Computed values

[rev-vdW-DF2//r2SCAN+rVV10] α-cristobalite SiO2(101) surface with a single-silanol density of 4.9 nm⁻², reaction O-BCl2* + H2O → O-BCl(OH)* + HCl (co-reactant's ligand exchange; following O-H* + BCl3 → O-BCl2* + HCl; the grafted B is bonded to one O of the surface), 1.63 nm² cell (remark: r2SCAN+rVV10 missed its lab check on barriers): transition-state energy relative to the adsorbed state = 0.37 eV, transition-state energy relative to the separated reactants = -0.48 eV, reverse barrier from the adsorbed products = 0.39 eV, energetic span of the reaction path, desorption included (largest rise from any state to a later one) = 0.40 eV
[HSE06-D3(BJ)//r2SCAN+rVV10] Si(100)-(2×1), with one H on each dimer atom, reaction MoCp2H2 → MoH(C5H5)2* + H* (opening one of the surface's Si-Si bonds; MoCp2H2 = bis(cyclopentadienyl)dihydridomolybdenum), 1.18 nm² cell (remark: r2SCAN+rVV10 missed its lab check on barriers): ΔE‡ (from the adsorbed state) = 1.43 eV, transition-state energy relative to the separated reactants = 0.79 eV
[r2SCAN+rVV10] amorphous Si3N4 with 4.3 NH2 and 4.3 NH per nm², reaction C4H7O2* + H* → C3H8 + CO2* at a full inhibitor layer of butanoic acid (bound by nPrCOOH + NH2* → C4H7O2* + NH3; 4.3 per nm²), 1.16 nm² cell (remark: this method missed its lab check on layers' densities and losses; its edge-sharing tetrahedra may be unusually reactive; one patch of a glass that a learned potential made; the slab has a lower form): ΔE‡ = 3.61 eV, ΔE_rxn (adsorbed products) = 0.32 eV, ΔE_r (gaseous product desorbed) = 0.63 eV, energy required to desorb the gaseous product = 0.31 eV
[ωB97M-V//r2SCAN+rVV10] amorphous Al2O3 with 7.2×10¹⁴ OH/cm², reaction AcOH → OAc* + H* (by O-H scission; AcOH = acetic acid), 1.11 nm² cell (remark: r2SCAN+rVV10 missed its lab check on barriers; includes a surface proton's move; one patch of a glass that a learned potential made; the slab has a lower form): ΔE‡ (from the adsorbed state) = 0.37 eV